formula  space group  system  theory  remark  result
4H-SiC slab with a bare (11-20) face  -  N atom (bonded to 2 C and Si, and to Si of the surface) of intact adsorbed SiMe3(NMe2), surface coverage 0.93 nm⁻²  HSE06 ΔSCF on r²SCAN+rVV10 geometries  not checked against measurements; at best metastable, as a reacted form is lower  XPS chemical shift of N 1s with respect to N bonded to 2 C and one Si in gaseous (dimethylamino)trimethylsilane 1.75 eV
bare Si0.5Ge0.5(100), with buckled dimers (p(2×2))  -  N atom (bonded to 2 H and N, and to Si of the surface) of intact adsorbed N2H4, coverage 0.82 per nm²  HSE06 ΔSCF on r²SCAN+rVV10 geometries  not checked against measurements; one random arrangement of the alloy  chemical shift ΔE_b of the nitrogen 1s binding energy relative to nitrogen bonded to 2 hydrogen atoms and to nitrogen in N2H4 vapour 1.01 eV
pristine monoclinic HfO2(001)  -  N atom (bonded to N, and to O and Hf of the surface) of intact adsorbed N2O, surface coverage 0.95 nm⁻²  r²SCAN ΔSCF on r²SCAN+rVV10 geometries  not checked against measurements; the surface is metastable, as it has a lower form; less sure, as electrons probably drifted into a level that the hole pulls down  chemical shift ΔE_b of the nitrogen 1s binding energy relative to nitrogen bonded to nitrogen in N2O vapour -1.51 eV; final-state relaxation contribution to the N 1s chemical shift referenced to N bonded to N in the free N2O molecule -2.87 eV
Si(100)-(2×1), with one H on each dimer atom  -  N atom (in C5H12CuNO; bonded to 3 C and Cu) of the adsorbed product of the step Si-H* + Cu(dmap)2 → Si-Cu(dmap)* + Hdmap (dmap = 1-dimethylamino-2-propoxo), coverage 0.85 per nm²  r²SCAN ΔSCF on r²SCAN+rVV10 geometries  not checked against measurements; the product may have lower forms  N 1s XPS peak shift in binding energy, referenced to N with 3 bonded H neighbours in NH3 vapour -0.84 eV; initial-state contribution to the N 1s core-level shift relative to N bonded to 3 H in gas-phase NH3 2.60 eV; screening term in ΔE_B(N 1s) relative to N bound to 3 H in NH3(g) -3.44 eV
α-cristobalite SiO2(101) surface with 4.9 single silanol groups per nm²  -  N atom (in C10H26HfN3; bonded to 2 C and Hf; one of 2 alike) of the adsorbed product of the step O-Hf(NEt2)3* → O-Hf(NHEt)(NEt2)2* + CH2=CH2 (earlier: Hf(NEt2)4 binds at O-H and loses NEt2 as HNEt2), surface coverage 0.61 nm⁻²  PBEsol ΔSCF on r²SCAN+rVV10 geometries  not checked against measurements; the product may have lower forms  ΔBE(N 1s) relative to N bonded to 2 C and Hf in Hf(NEt2)4(g) 0.11 eV
aluminum nitride  -  B-for-Al substitution paired with a Ge-for-Al substitution, charge -1, atom: N with 1 B at 1.39 Å and 2 Al at 1.84 to 1.85 Å, 1.4 Å from the defect  HSE06 ΔSCF on r²SCAN geometries  such values missed their lab check  ΔE_B(N 1s) relative to the perfect crystal -1.64 eV
OH-terminated m-ZrO2(-111) (4.5 bridging OH nm⁻²)  -  N atom (bonded to 2 N, and to Zr of the surface) of intact adsorbed benzotriazole, surface coverage 0.75 nm⁻²  r²SCAN ΔSCF on r²SCAN+rVV10 geometries  not checked against measurements; at best metastable, as a reacted form is lower; a bond of the surface opens  core-level N 1s binding-energy shift (relative to N bonded to 2 N in gaseous benzotriazole) -0.56 eV; initial-state part of the N 1s shift (relative to N bonded to 2 N in gaseous benzotriazole) 0.76 eV; final-state (screening) part of the N 1s shift (relative to N bonded to 2 N in gaseous benzotriazole) -1.32 eV
wurtzite GaN  P63mc  Mg on Ga's site next to interstitial F, charge 0, atom: N with 1 F at 1.51 Å and 3 Ga at 1.96 to 2.01 Å, 1.5 Å from the defect  HSE06 ΔSCF on r²SCAN geometries  such values missed their lab check  ΔE_B(N 1s) relative to the perfect crystal 2.59 eV